Computed values

formula & space group & theory & V/N [Å^3/atom] \\
\hline
Zr3AlC & Pm-3m & HSE06 & 18 \\